U$_{2}$Pt$_{2}$In (space group P4/mbm) by DFT-HSE06 (remark: not the ground state) => density of states within about 0.2 eV of the Fermi energy 0.580 states/eV per atom, spin polarization near the Fermi level -6.53 %, highest spin magnetic moment among all atomic sites 1.968 Bohr magnetons
Ta$_{2}$Pt$_{4}$Ni$_{3}$ (space group C2/m), (001) surface plane, 22.6 Å thick film by HISS => density of states within about 0.2 eV of the Fermi energy 0.423 states/eV per atom
MoIr$_{2}$Co (space group I4/mmm), (100) surface plane, 7.6 Å thick film by mBEEF => density of states within about 0.2 eV of the Fermi energy 0.977 states/eV per atom, spin polarization near the Fermi level -0.63 %, highest spin magnetic moment among all atomic sites 2.012 Bohr magnetons
Hf$_{4}$CN$_{3}$ (space group P4/mmm), (110) surface plane, 4.5 Å thick film by DFT-PBEsol (remark: doubtful) => density of states within about 0.2 eV of the Fermi energy 0.488 states/eV per atom
Zr$_{4}$TiN$_{5}$ (space group I4/m), (110) surface plane, 5.0 Å thick film by DFT-HSE06 => density of states within about 0.2 eV of the Fermi energy 0.366 states/eV per atom
Zr$_{2}$TiVC$_{4}$ (space group R3m), (11-20) surface plane, 7.9 Å thick film by DFT (LDA) => density of states within about 0.2 eV of the Fermi energy 0.362 states/eV per atom
PdAg4Zn5 (space group P4/mmm), (101) surface, 9.1 Å film by DFT-r2SCAN => density of states within about 0.2 eV of the Fermi energy 0.319 states/eV per atom
BaMg2Au (space group Cmcm), (001) surface, 8.4 Å film by r2SCAN+SOC => density of states within about 0.2 eV of the Fermi energy 0.577 states/eV per atom
Au$_{2}$SbTe (space group R-3m), (11-20) surface plane, 8.1 Å thick film by DFT-PBEsol (remark: doubtful) => density of states within about 0.2 eV of the Fermi energy 0.539 states/eV per atom
WRh$_{2}$Co (space group Ama2) by BEEF-vdW => density of states within about 0.2 eV of the Fermi energy 0.599 states/eV per atom, spin polarization near the Fermi level -11.16 %, highest spin magnetic moment among all atomic sites 0.823 Bohr magnetons
HfMoSi4 (space group P4/mmm), (110) surface, 4.5 Å film by DFT-HSE06 => density of states within about 0.2 eV of the Fermi energy 0.318 states/eV per atom
Ru4CuAl5 (space group P4/m), (110) surface, 9.3 Å film by DFT-HSE06 => density of states within about 0.2 eV of the Fermi energy 0.317 states/eV per atom
PdAgZn$_{2}$ (space group Fm-3m) by r2SCAN+D3(BJ) => density of states within about 0.2 eV of the Fermi energy 0.285 states/eV per atom, ⟨v$_{F}$⟩ 12.35 10⁵ m/s
IrNi (space group I4$_{1}$/amd), (100) surface plane, 7.3 Å thick film by TM => density of states within about 0.2 eV of the Fermi energy 1.482 states/eV per atom
La$_{2}$SbSe (space group R-3m) by TM => density of states within about 0.2 eV of the Fermi energy 0.436 states/eV per atom, ⟨v$_{F}$⟩ 5.707 10⁵ m/s
KTlAu$_{2}$Te$_{2}$ (space group P-3m1) by DFT-HSE06 => density of states within about 0.2 eV of the Fermi energy 0.032 states/eV per atom